Q: What does a mean-field microkinetic model on RPBE//rev-vdW-DF2 (worse than guessing on published processes) give for thermal ALD of Rh on Rh(100) from Rh(hfac)(CO)2, then B2H6 (doses: 10 Pa for 2 s then 100 Pa for 10 s, with 5 s purges, hfac: hexafluoroacetylacetonate) (remark: this model missed its lab check; the model has no sink for the precursor's carbon, so any that stays limits growth; saturation is unsure, as dense layers rebuild the surface; no growth of Rh, with solid B favoured; that may be false, as this functional puts deposition too far uphill)?
A: The net Rh growth per cycle (100 °C) is 0.00 atoms/nm², the net Rh growth per cycle (200 °C) is 0.00 atoms/nm², the net Rh growth per cycle (300 °C) is 0.00 atoms/nm² and the net Rh growth per cycle (400 °C) is 0.00 atoms/nm².